Formula; Symmetry; System; Method; Remark; Result
InGaZnO4 in a low-density amorphous state at 4.75 g/cm³; -; "Zn atom (neighbours O at 1.90, 2.03 and 2.20 Å; H at 1.68 Å; nearest metal Zn at 2.68 Å; 1.68 Å from the defect) at an O vacancy holding one H (charge 0; as H on metal; the missing O was bonded to 2 In and 1 Zn; nearest metals In at 2.1 Å, Zn at 2.2 Å, In at 2.4 Å, Ga at 3.1 Å and Ga at 3.8 Å)"; HSE06 on r2SCAN geometries; "a learned potential made the glass; it may ionize in a larger cell; this form is never the stable one in HSE06"; "s contribution to the local spin moment in the PAW sphere 0.006 electrons; l = 1 projected spin population in the atom's PAW augmentation sphere 0.004 electrons; d component of the site-projected spin magnetisation (PAW sphere) 0.003 electrons"
amorphous gallium-zinc oxide (2:1 Ga:Zn); -; O atom (neighbours Ga at 1.87 Å (which has 4 O), Ga at 1.88 Å (5 O), Zn at 1.96 Å (3 O)), non-defective cell, melt-quench realization 4; HSE06 ΔSCF on r2SCAN geometries; "not checked against measurements; a learned potential made the glass"; O 1s core-level shift (CLS) from the mean O binding energy in the pristine film 0.25 eV
F-terminated amorphous SiO2 (4.1 F nm⁻²); -; "surface O atom (bonded to 2 Si, and to Hf of the adsorbate; 0.5 Å below the adsorbate-free surface's top heavy atom) beside intact adsorbed Hf(NEt2)4, surface coverage 0.69 nm⁻²"; PBEsol ΔSCF on r2SCAN+rVV10 geometries; "its lab check passed, but had no case like this; one small patch, and a learned potential made the glass; the surface is metastable, as it has a lower form"; "O 1s core ionization energy (relative to the vacuum level of the surface with no adsorbate, calibrated using one experimental peak) 537.97 eV; O 1s BE shift from the substrate signal -0.80 eV"
amorphous indium-zinc oxide (5:1 In:Zn); -; "O atom (bonded to 4 In; 3.29 Å from the defect) at interstitial H (charge -1; as a hydroxyl; nearest metals In at 2.5 Å, In at 2.5 Å, In at 2.6 Å, In at 2.9 Å and In at 2.9 Å)"; HSE06 on r2SCAN geometries; "such values missed their lab check; a learned potential made the glass; the structure isn't a minimum in HSE06; it may ionize in a larger cell; metals trap two of the electrons, and in HSE06 such forms are almost never as stable as charge +1; includes a lasting rearrangement of the glass"; ¹⁷O quadrupole coupling C_Q (eQV_zz/h) 1.26 MHz
TiSi; #62; Hf diffusing by the vacancy mechanism, on the Ti site, paired with a V_Ti, axes b < c < a; r2SCAN; -; "Bader charge on Hf at the saddle point 1.38 e; local magnetic moment on Hf in the transition state 0 Bohr magnetons; relaxation volume ΔV_rel at the transition state 11.3 Å^3; shortest Hf–Si separation in the transition-state geometry 2.61 Å; shortest Hf–Ti separation in the transition-state geometry 3.21 Å"
InAl7N8; Cm; Li on Al's site, an ordered alloy, on the 2a site with 4 N neighbours at a mean 1.91 Å; r2SCAN; this charge state isn't settled; "minimum Li–N interatomic distance in charge state -1 2.00 Å; magnitude of the Li displacement from its lattice site for defect charge -1 0.20 Å"
aqueous [AsO2(HPO4)(OH)]²⁻ + 2 H⁺ + 2 e⁻ → [As(PO4)(OH)2]²⁻ + H2O; -; ligand, in any protonation state: phosphate; ωB97M-V/SMD//B3LYP-D4 with 12 explicit outer waters; the method's mean absolute error on like measurements is 0.19 V; standard potential E° vs. SHE 0.43 V
clean InN(000-1) 2x2, In adatom model; -; "reaction NH3(g) → NH2* + H* (dissociative adsorption; NH2 goes to the In adatom and H to the N rest atom) at an adatom and the nearest rest atom (bare In and bare N), A = 1.30 nm² per surface cell"; transition-state theory on HSE06-D3(BJ)//r2SCAN+rVV10; r2SCAN+rVV10 missed its lab check on barriers; "log10 k (s⁻¹) for barrier crossing from the adsorbed state, 400 °C 12.1; log10 k (s⁻¹) for barrier crossing from the adsorbed state, 550 °C 12.2; log10 k (s⁻¹) for barrier crossing from the adsorbed state, 700 °C 12.3"